Calculated properties

Crystal  Space group  System  Functional  Result  experimental value
Sc2GeF8  Cc  -  r²SCAN+rVV10  formation enthalpy -3.69 eV per atom  -
NaCeIO6  P312  -  r2SCAN meta-GGA  volumetric mass density 4.69 g cm⁻³; E_compound − E_competing phases 142 meV/atom; cohesive energy E_c 4.23 eV per atom  -
Li6CoCl8  Fm-3m  -  r²SCAN+U  magnetic moment 0.00 μ_B/atom  -
RhBC3N3  C2/m  non-spin-polarized  r2SCAN meta-GGA  mean atomic volume 12.0 Å³/atom  -
LuSbSe3  Pnma  -  HSE06 hybrid DFT  theoretical E_g (direct) 1.54 eV  -
Y3Fe9Co2B4  P6/mmm  -  r2SCAN meta-GGA  mean atomic volume 12.7 Å³/atom  -
Li4(PO4)F  P-1  -  r2SCAN meta-GGA  volumetric mass density 2.40 g cm⁻³; E_compound − E_competing phases 9 meV/atom; cohesive energy E_c 4.89 eV per atom  -
LaMgSi  P4/nmm  -  DFT (PBE)  mean atomic volume 24.3 Å³/atom  -
Cr2O5  C2/m  -  r²SCAN+U  mean atomic volume 13.2 Å³/atom  -
C40 VSi2  P6222  -  DFT (PBE)  volumetric mass density 4.64 g cm⁻³; E_compound − E_competing phases -151 meV/atom; cohesive energy E_c 5.32 eV per atom; total density of states (TDOS) at E_F 0.70 per eV per atom  density = 4.71 g/cm³ (CrSi2 type, X-ray)
KCaBi  P4/nmm  start: HSE06  GW (G0W0 from HSE06)  theoretical energy gap 1.98 eV  -
monoclinic BaCO3  -  -  HSE06 hybrid DFT  theoretical E_g (direct) 6.41 eV  -
AcC9  P-3m1  -  r²SCAN+rVV10  mean atomic volume 10.8 Å³/atom  -
Ag2SrSiTe4  I222  -  r2SCAN meta-GGA  mean atomic volume 31.0 Å³/atom  -
Mn2MoO4  C2/c  -  r²SCAN+U  magnetic moment 0.00 μ_B/atom  -
CsFe2N2  I4/mmm  -  r2SCAN meta-GGA  formation enthalpy -0.12 eV per atom  -